According to optPBE-vdW, hexagonal BaPt5 [P6/mmm] has a DOS within ~0.4 eV of EF of 0.756 states/eV per atom.

At the DFT (r2SCAN) level, orthorhombic Ti2W2Co2CuPt [Fmmm] shows a DOS within ~0.4 eV of EF of 0.877 states/eV per atom, a largest normal-mode wavenumber at the simulation cell's Brillouin-zone center of 322.6 cm-1 and a ΔH_mix relative to TiWCoPt (Pmmm) and TiWCoCu (Pmmm) of 13.34 meV atom⁻¹.